At the hybrid DFT (HSE06) level, a N-on-B antisite defect adjacent to a vacancy on the B sublattice in hexagonal boron nitride (q = +1, S = 1, approximately C2v symmetry, experimental lattice) shows a spin population summed over all B atoms of 0.27 electrons and a spin population summed over all N atoms of 1.73 electrons.